Computed values

When La2HfN2S2 (I4/mmm, No. 139) is calculated with HSE06, the computed band gap Eg is 1.8 eV.